{"formula": "Ba₃NSn", "sg": "Pm3̄m, No. 221", "case": "substitutional Ga on the Sn site, 1 in 8", "xc": "BLYP", "density of electronic states g(E) within roughly 0.4 eV on either side of the Fermi level [states/eV per atom]": 1.160}